Co4 Cu1 Pt5 (P4/mmm), +2% biaxial strain in the (001) plane / EAM (force field) / strain energy 4.712 meV atom⁻¹ / direction-averaged in-plane stress σip (positive for tension) 2.813 GPa
ordered Hg0.375Zn0.625S0.75Se0.25 (P3m1), -0.8% biaxial strain in the (0001) plane / Stillinger-Weber (force field) / strain energy 1.039 meV atom⁻¹ / direction-averaged in-plane stress σip (positive for tension) -0.920 GPa
As2 Cd2 Sr1 (P-3m1), +1.6% uniaxial strain along [0001] / PBEsol+D3 / strain energy 1.261 meV atom⁻¹ / stress along the uniaxial loading direction (positive for tension) 1.133 GPa
Mo1 P1 Sb1 (Cmc2_1), -2.4% biaxial strain in the (100) plane, other dimensions held / MACE-MPA-0 (machine-learned potential) / strain energy 21.99 meV atom⁻¹ / direction-averaged in-plane stress σip (positive for tension) -9.305 GPa
silicon monosulfide (Cmc2_1), +2.25% uniaxial strain along [100] / HSE06+D3(BJ) / strain energy 5.810 meV atom⁻¹ / stress along the uniaxial loading direction (positive for tension) 3.803 GPa
Nb3 V1 (Cmcm), -3% uniaxial strain along [001] / SevenNet-0 (machine-learned potential) / strain energy 4.021 meV atom⁻¹ / stress along the uniaxial loading direction (positive for tension) -2.418 GPa
zinc-blende mercury telluride, -2% biaxial strain in the (110) plane / PET-MAD-S 1.6 (machine-learned potential) / strain energy 4.594 meV atom⁻¹ / direction-averaged in-plane stress σip (positive for tension) -1.145 GPa
Co6 Nb7 (R-3m), +2% uniaxial strain along [1-100] / PET-OMAD-S (machine-learned potential) / strain energy 3.661 meV atom⁻¹ / stress along the uniaxial loading direction (positive for tension) 4.287 GPa
Co1 Fe2 Mn1 (P4/mmm), +1.5% uniaxial strain along [001] / MACE-MPA-0 (machine-learned potential) / strain energy 0.894 meV atom⁻¹ / stress along the uniaxial loading direction (positive for tension) 1.598 GPa
Cl5 Cs2 In1 (P4/mmm), +0.5% uniaxial strain along [100] / r2SCAN / strain energy 0.055 meV atom⁻¹ / stress along the uniaxial loading direction (positive for tension) 0.095 GPa
C4 Mo1 Ti2 Zr2 (Cm), -4.5% biaxial strain in the (001) plane, other dimensions held / PET-MAD-S 1.6 (machine-learned potential) / strain energy 87.88 meV atom⁻¹ / direction-averaged in-plane stress σip (positive for tension) -28.20 GPa
C2 N3 Ti8 (C2/m), +1.5% biaxial strain in the (001) plane / PET-OMat-S (machine-learned potential) / strain energy 5.400 meV atom⁻¹ / direction-averaged in-plane stress σip (positive for tension) 4.580 GPa
A15 Cr3Pt, +1.5% biaxial strain in the (111) plane / PET-OMat-S (machine-learned potential) / strain energy 1.333 meV atom⁻¹ / direction-averaged in-plane stress σip (positive for tension) 1.063 GPa
Ti3VN4 (Cmmm), -2.25% biaxial strain in the (001) plane, other dimensions held / GFN1-xTB (tight binding) / strain energy 13.06 meV atom⁻¹ / direction-averaged in-plane stress σip (positive for tension) -12.45 GPa
ordered Ba0.5Ca0.5Al2O4 (Pm), -2.25% biaxial strain in the (100) plane / rigid-ion Morse (force field) / strain energy 9.517 meV atom⁻¹ / direction-averaged in-plane stress σip (positive for tension) -6.365 GPa
C40 CrSi2 (P6222), -0.75% biaxial strain in the (0001) plane / r2SCAN / strain energy 1.962 meV atom⁻¹ / direction-averaged in-plane stress σip (positive for tension) -3.671 GPa